Simulation summary

Compound, System, Theory, Remark, "Initial-state part of the C 1s shift (relative to C bonded to 3 F and C in gaseous Hhfac, a mean over 2 such atoms) [eV]"
pristine α-Al2O3(0001), "C atom (in C5HF6O2; bonded to 3 F and C; one of 2 alike) of reacted hexafluoroacetylacetone (enol) (split into C5HF6O2 (on Al) and H (on O)), adsorbed at a surface density of 0.73 × 10¹⁴ per cm²", r²SCAN ΔSCF on r²SCAN+rVV10 geometries, not checked against measurements; other products may be lower, 0.03